| compound | system | theory | remark | result |
|---|---|---|---|---|
| amorphous oxide of In and Zn in the atomic ratio 1:5 | O atom (bonded to 1 In and 3 Zn; 3.69 Å from the defect) at interstitial H (charge +1; as a hydroxyl; nearest metals Zn at 2.3 Å, Zn at 2.4 Å, Zn at 2.4 Å, Zn at 2.5 Å and Zn at 2.9 Å) | LAK on r2SCAN geometries | such values missed their lab check; a learned potential made the glass; includes a lasting rearrangement of the glass | oxygen-17 quadrupolar coupling C_Q 2.72 MHz |
| SiIN(C(CH3)(NCH3))(CH3)* → Me-amd* + SiI* on Si-terminated IrSi(011) (b < a < c) | Me-amd: N,N'-dimethylacetamidinate | RPBE//rev-vdW-DF2 | - | activation barrier relative to the adsorbed reactant 0.90 eV |
| amorphous TaN | - | r²SCAN | not checked against measurements; a learned potential made the glass | density 13.41 g/cm³; rough bulk modulus 250 GPa |
| amorphous In-Ga-Zn oxide (In:Ga:Zn = 5:1:3) | O atom (bonded to 3 In and 1 Ga; 3.19 Å from the defect) at interstitial H (charge -1; as H on metal; nearest metals In at 1.8 Å, Ga at 2.0 Å, Ga at 2.6 Å, Zn at 2.8 Å and In at 3.4 Å) | r²SCAN | such values missed their lab check; a learned potential made the glass; usually not the lowest form at this charge | oxygen-17 quadrupolar coupling C_Q -3.14 MHz; asymmetry η_Q of the quadrupole coupling tensor 0.24 |
| fcc Ag | diffusion of interstitial H, path: the lowest for long-range travel | RPBE | a rival form or path lies close; the same calculation in PBEsol missed its lab check | pressure derivative of the migration barrier, dE_m/dP 2.5 Å^3; strain derivative of the migration barrier for biaxial strain in the (111) plane (tensile positive), minimum over orientations -22 meV/%; highest slope of migration energy vs. tensile biaxial strain in the (111) plane among hop orientations -10 meV/%; dE_m/dε (uniaxial stress ∥ [100], tensile ε > 0) -2 meV/% |
| SiO2(101) (α-cristobalite, single SiOH: 4.9 nm⁻²) | O atom (in C2H6InO3; bonded to C, O and In) of the adsorbed product of the step O-InMe2* + O3 → O-InMe(OOOMe)* (earlier: InMe3 binds at O-H and loses Me as CH4), 0.61 nm⁻² coverage | r2SCAN ΔSCF on r2SCAN+rVV10 geometries | its lab check passed, but had no case like this; the product may have lower forms | O 1s XPS binding energy referred to the vacuum level of the surface before adsorption and calibrated to a single measured peak 539.48 eV; oxygen 1s core-electron binding energy shift (ΔCEBE) from the same level in the substrate 1.51 eV; initial-state contribution to the O 1s core-level shift relative to the substrate peak 2.09 eV; relaxation contribution to the O 1s chemical shift with respect to the substrate peak -0.58 eV |
| gaseous MoSCl⁻ | quintet, anion of: chlorosulfidomolybdenum | PBE0-D3(BJ)//ωB97X-D3(BJ) | the singlet is spin-contaminated, so the true gap may differ much | E_el(S = 0) − E_el(S = 2) 0.81 eV |
| amorphous oxide of In and Zn in the atomic ratio 1:3 | O atom (bonded to 2 In and 1 Zn; 3.23 Å from the defect) at interstitial H (charge -1; as H on metal; nearest metals Zn at 1.7 Å, In at 1.9 Å, Zn at 2.6 Å, Zn at 2.8 Å and Zn at 3.2 Å) | HSE06 on r2SCAN geometries | such values missed their lab check; a learned potential made the glass; usually not the lowest form at this charge | oxygen-17 quadrupolar coupling C_Q 3.58 MHz |